DFT results

At the r²SCAN+rVV10//rev-vdW-DF2 level, CO2 on Ni(111) (remark: the same calculation in rev-vdW-DF2 missed its lab check on binding energies) shows a harmonic free energy of adsorption at 10 Pa and 200 °C of 0.72 eV, a harmonic free energy of adsorption at 10 Pa and 300 °C of 0.91 eV and a harmonic free energy of adsorption at 10 Pa and 400 °C of 1.09 eV. At the rev-vdW-DF2 level, CH2CHI on Cu(111) (remark: this method missed its lab check on binding energies) shows a harmonic free energy of adsorption at 10 Pa and 200 °C of 0.63 eV, a harmonic free energy of adsorption at 10 Pa and 300 °C of 0.87 eV and a harmonic free energy of adsorption at 10 Pa and 400 °C of 1.10 eV. At the r²SCAN+rVV10//rev-vdW-DF2 level, CH4 adsorbed on Ni/Si-terminated NiSi(111) (remark: the same calculation in rev-vdW-DF2 missed its lab check on binding energies) shows a harmonic free energy of adsorption at 10 Pa and 200 °C of 0.64 eV, a harmonic free energy of adsorption at 10 Pa and 300 °C of 0.79 eV and a harmonic free energy of adsorption at 10 Pa and 400 °C of 0.94 eV. According to r²SCAN+rVV10//rev-vdW-DF2, RuI3 on Al-terminated RuAl(100) (remark: the same calculation in rev-vdW-DF2 missed its lab check on binding energies; some starts fell apart, so it may be short-lived) has a harmonic free energy of adsorption at 10 Pa and 200 °C of -3.80 eV, a harmonic free energy of adsorption at 10 Pa and 300 °C of -3.50 eV and a harmonic free energy of adsorption at 10 Pa and 400 °C of -3.21 eV. According to optB88-vdW//rev-vdW-DF2, cyclo[CH2CH2CH2CH2CH2] adsorbed on N-terminated ε-TaN(10-11) (remark: the same calculation in rev-vdW-DF2 missed its lab check on binding energies) has a harmonic free energy of adsorption at 10 Pa and 200 °C of 0.36 eV, a harmonic free energy of adsorption at 10 Pa and 300 °C of 0.60 eV and a harmonic free energy of adsorption at 10 Pa and 400 °C of 0.85 eV. At the r²SCAN+rVV10//rev-vdW-DF2 level, W(C6H6)2/t-WSi2(112) (Si-terminated) (remark: the same calculation in rev-vdW-DF2 missed its lab check on binding energies) shows a harmonic free energy of adsorption at 10 Pa and 200 °C of -0.02 eV, a harmonic free energy of adsorption at 10 Pa and 300 °C of 0.25 eV and a harmonic free energy of adsorption at 10 Pa and 400 °C of 0.51 eV. According to r²SCAN+rVV10//rev-vdW-DF2, Al(C2H5)2(acac) adsorbed on the Al/Co-terminated (110) surface of CoAl (acac: acetylacetonate) (remark: the same calculation in rev-vdW-DF2 missed its lab check on binding energies; the program warned about an electronic state; the slab's lower magnetic state isn't used) has a harmonic free energy of adsorption at 10 Pa and 200 °C of -0.59 eV, a harmonic free energy of adsorption at 10 Pa and 300 °C of -0.23 eV and a harmonic free energy of adsorption at 10 Pa and 400 °C of 0.11 eV. According to r²SCAN+rVV10//rev-vdW-DF2, cyclo[CH(CH2CH3)CH2CH2CH2CH2] adsorbed on Co/Si-terminated CoSi2(110) (remark: the same calculation in rev-vdW-DF2 missed its lab check on binding energies) has a harmonic free energy of adsorption at 10 Pa and 200 °C of 0.49 eV, a harmonic free energy of adsorption at 10 Pa and 300 °C of 0.76 eV and a harmonic free energy of adsorption at 10 Pa and 400 °C of 1.02 eV.